DFT results

| Formula | Functional | Hole ionization threshold [eV] |
|---|---|---|
| 10-micron film of diamond-structure carbon containing 2 × 10¹⁵ dopants per cm³ | Golden-rule ionisation rates on PBE orbitals with energies corrected to HSE06 | 7.74 |
| 10-µm-thick 4H-GaN layer with a doping concentration of 2 × 10¹⁵ cm⁻³ | Golden-rule ionisation rates on PBE orbitals with energies corrected to HSE06 | 4.31 |
| 10 um, 1E16/cm3 doped 3C-AlGaN2 drift region | Golden-rule ionisation rates on PBE orbitals with energies corrected to HSE06 | 5.27 |